Simulation summary

| crystal | functional | remark | ΔE<sub>f</sub> [eV per atom] |
|---|---|---|---|
| amorphous Ge16Ga7S77 | r2SCAN+D3 | a learned potential made the glass | -0.209 |
| amorphous As15S85 | r2SCAN+D3 | a learned potential made the glass | 0.020 |
| amorphous Si–Y–O–N (25.6 at.% Si, 11.5 at.% Y, 51.5 at.% O and 11.3 at.% N) | r2SCAN meta-GGA | a learned potential made the glass | -2.801 |
| amorphous Al–Si–Mg–La–O (13.9 at.% Al, 9.9 at.% Si, 8.7 at.% Mg, 7.2 at.% La and 60.2 at.% O) | r2SCAN meta-GGA | a learned potential made the glass | -3.158 |
| amorphous Sb17As6Te77 | r2SCAN+D3 | a learned potential made the glass | 0.052 |
| amorphous Si–Sc–Al–O (19.2 at.% Si, 9.8 at.% Sc, 7.2 at.% Al and 63.8 at.% O) | r2SCAN meta-GGA | a learned potential made the glass | -3.148 |
| amorphous Si–Al–O–N (22.2 at.% Si, 15.4 at.% Al, 51.7 at.% O and 10.6 at.% N) | r2SCAN meta-GGA | a learned potential made the glass | -2.608 |
| amorphous Si–Sc–O–N (32.8 at.% Si, 1.7 at.% Sc, 60.3 at.% O and 5.2 at.% N) | r2SCAN meta-GGA | a learned potential made the glass | -2.741 |
| amorphous Si41Al31Sc28 oxide | r2SCAN meta-GGA | a learned potential made the glass | -3.176 |
| amorphous Si–La–O (23 at.% Si, 12.4 at.% La and 64.6 at.% O) | r2SCAN meta-GGA | a learned potential made the glass | -3.210 |
| amorphous Si–Al–Ti–O (28.5 at.% Si, 3.7 at.% Al, 1.7 at.% Ti and 66 at.% O) | r2SCAN meta-GGA | a learned potential made the glass | -2.934 |
| amorphous Si–Ti–O–N (32.8 at.% Si, 2.1 at.% Ti, 56 at.% O and 9.1 at.% N) | r2SCAN meta-GGA | a learned potential made the glass | -2.601 |
| amorphous Si–Ta–Ti–O (26.4 at.% Si, 4.6 at.% Ta, 1.6 at.% Ti and 67.4 at.% O) | r2SCAN meta-GGA | a learned potential made the glass | -2.912 |
| amorphous Al–Si–Sr–O–N (17.6 at.% Al, 17.2 at.% Si, 3.4 at.% Sr, 56.8 at.% O and 4.9 at.% N) | r2SCAN meta-GGA | a learned potential made the glass | -2.878 |
| amorphous Si–Y–Mg–La–O (16.5 at.% Si, 12.8 at.% Y, 4.5 at.% Mg, 3.8 at.% La and 62.4 at.% O) | r2SCAN meta-GGA | a learned potential made the glass | -3.325 |
| amorphous Si–Ta–La–O–N (18 at.% Si, 12.8 at.% Ta, 3.8 at.% La, 48.3 at.% O and 17 at.% N) | r2SCAN meta-GGA | a learned potential made the glass | -2.461 |
| amorphous Si–Y–O–N (32.6 at.% Si, 2.1 at.% Y, 59.5 at.% O and 5.9 at.% N) | r2SCAN meta-GGA | a learned potential made the glass | -2.753 |
| amorphous Si65Y25La10 oxynitride with 36% N | r2SCAN meta-GGA | a learned potential made the glass | -2.504 |
| amorphous Mg–Si–Ti–O (22.4 at.% Mg, 14.7 at.% Si, 3.7 at.% Ti and 59.2 at.% O) | r2SCAN meta-GGA | a learned potential made the glass | -2.953 |
| amorphous Al52Si26Ta15Ti7 oxide | r2SCAN meta-GGA | a learned potential made the glass | -3.024 |
| amorphous GeSiSbTeSe (atomic ratio Ge:Si:Sb:Te:Se = 36:7:5:8.8:43.2) | r2SCAN+D3 | a learned potential made the glass | -0.136 |
| amorphous Al–Si–Y–O (19.8 at.% Al, 9.5 at.% Si, 8.8 at.% Y and 61.9 at.% O) | r2SCAN meta-GGA | a learned potential made the glass | -3.237 |
| amorphous Si71Sc29 oxynitride with 11% N | r2SCAN meta-GGA | a learned potential made the glass | -2.859 |
| amorphous Si–Mg–Ti–Y–O–N (20.7 at.% Si, 12.8 at.% Mg, 4.1 at.% Ti, 3.7 at.% Y, 39.9 at.% O and 18.8 at.% N) | r2SCAN meta-GGA | a learned potential made the glass | -2.394 |